Calculated properties

When CaPt₄Au₈ in C2/m is calculated with r²SCAN+SOC, the DOS near EF (about ±0.4 eV) is 0.456 states/eV per atom.
We ran HSEsol on a neutral antimony vacancy (V_Sb) in GaGe₂Sb in I4̄2d (32-atom cell) and found that its DOS near EF (about ±0.4 eV) is 0.149 states/eV per atom.
We ran DFT-r2SCAN on a neutral chromium vacancy (V_Cr) in BaCrNiAs₂ in I4̄m2 (25-atom cell) (remark: doubtful) and found that its DOS near EF (about ±0.4 eV) is 0.444 states/eV per atom, its spin polarization near the Fermi level is 36.71 %, its net spin magnetisation per cell is 4.354 Bohr magnetons and its maximum site-projected spin moment is 2.525 Bohr magnetons.
We ran r²SCAN+rVV10+SOC on gallium incorporated on the aluminum sublattice (Ga_Al) (13-fold site) in LaIr₂PdAl₄ in R3̄m (1 in 16) and found that its DOS near EF (about ±0.4 eV) is 0.379 states/eV per atom.
We ran HLE17 on a neutral Ni vacancy (site 2 of 2) in MnNi6Zn in P4/mmm (32-atom cell) and found that its DOS near EF (about ±0.4 eV) is 0.769 states/eV per atom, its spin polarization near the Fermi level is -56.79 %, its net spin magnetisation per cell is 24.92 Bohr magnetons and its maximum site-projected spin moment is 4.004 Bohr magnetons.
We ran DFT-PBEsol on La3NPBi in P21/m and found that its DOS near EF (about ±0.4 eV) is 0.180 states/eV per atom.
We ran DFT (LDA) on a neutral aluminum vacancy (V_Al) in MgLaCoAl₂ in P4/mmm (30-atom cell) and found that its DOS near EF (about ±0.4 eV) is 0.506 states/eV per atom.
When germanium incorporated on the aluminum sublattice (Ge_Al) (next to 3 Cu and 3 Pt) in Pt₂NiCuAl₆ in P3m1 (1 in 24) is calculated with r²SCAN+SOC, the DOS near EF (about ±0.4 eV) is 0.202 states/eV per atom.
When CaCu₃O₄ in Pm3̄n is calculated with r²SCAN+rVV10, the DOS near EF (about ±0.4 eV) is 0.391 states/eV per atom.
When W₂Mo₄C₅Si in P3m1 is calculated with HSEsol, the DOS near EF (about ±0.4 eV) is 0.243 states/eV per atom.
When Ti2RuPt5 in Pbam is calculated with optB88-vdW, the DOS near EF (about ±0.4 eV) is 0.539 states/eV per atom.
We ran DFT-r2SCAN on a neutral zinc vacancy (V_Zn) (site 3 of 3) in Sr₂Zn₄GaSn₃ in P4̄m2 (30-atom cell) and found that its DOS near EF (about ±0.4 eV) is 0.286 states/eV per atom.
We ran DFT-r2SCAN on Si substituting for Ga in Co5Ni2Ga in Amm2 (1 in 4) and found that its DOS near EF (about ±0.4 eV) is 0.777 states/eV per atom, its spin polarization near the Fermi level is -59.23 %, its net spin magnetisation per cell is 38.45 Bohr magnetons and its maximum site-projected spin moment is 1.979 Bohr magnetons.
When a neutral vanadium vacancy (Vac_V) (site 5 of 7) in V₁₃Cr₃ in Amm2 (32-atom cell) is calculated with DFT-r2SCAN, the DOS near EF (about ±0.4 eV) is 1.286 states/eV per atom.
We ran r²SCAN-L on hafnium incorporated on the niobium sublattice (Hf_Nb) in NbIr in P4/mmm (1 in 16) and found that its DOS near EF (about ±0.4 eV) is 0.829 states/eV per atom.
When zinc incorporated on the magnesium sublattice (Zn_Mg) in BaCa₂Mg₂Sn₂ in R3̄m (1 in 8) is calculated with DFT-PBEsol, the DOS near EF (about ±0.4 eV) is 0.255 states/eV per atom.